Simulation summary

AgBMnO3 (C2/c)
functional: PBE+U
formation enthalpy: -1.9 eV per atom

Co3SeSn2Te (R3m), -3% biaxial strain in the (10-10) plane
functional: GGA-PBEsol
unit-cell edge length c: 13.69 Å
crystallographic density Dx: 8.998 g/cm^3
average nearest-neighbor distance: 2.379 Å
distance from tellurium to the closest atom in its first coordination shell: 2.387 Å
maximum first-shell bond length around tellurium: 2.390 Å
out-of-plane strain normal to (10-10): 2.785 %

W3TaS5Se3 (P3m1), on the lattice of W3VS5Se3
functional: r²SCAN
D(E) averaged from about 0.4 eV below to about 0.4 eV above EF: 0.212 states/eV per atom

GeO4Sn (Cmmm)
functional: GGA-PBEsol
reciprocal of the direction-averaged inverse hole effective mass: 1.327 mₑ

RuTaNbO6 (C2/m)
functional: SevenNet-0 (machine-learned potential)
remark: without LO-TO splitting
highest Γ-point phonon frequency: 725 cm⁻¹

Ga3P2As (Imm2)
functional: r2SCANh+D4
calculated lowest direct bandgap: 2.425 eV

Be5ZnO6 (Cm), -1% biaxial strain in the (001) plane
functional: RPBE
calculated E_gap: 4.2 eV

TaNbN2 (P-6m2)
functional: MACE-MPA-0 (machine-learned potential)
energy relative to the Imm2 ordering: -1.477 meV atom⁻¹